Simulation summary

Q: What does r2SCAN+rVV10 give for HCOOH/α-quartz SiO2(0001), geminal silanol density 9.7 nm⁻² (molecular adsorption, coverage 0.70 nm⁻²) (remark: this method missed its lab check)?
A: The adsorption energy (negative if bound) is -0.63 eV.

Q: What does rev-vdW-DF2//r2SCAN+rVV10 give for AlMe2(OiPr) adsorbed on Si(111), with one H on each top Si atom (molecular adsorption, coverage 0.87 nm⁻²) (remark: not checked against measurements; counts from the monomer, though the vapour can be largely dimers)?
A: The adsorption energy (negative if bound) is -0.48 eV.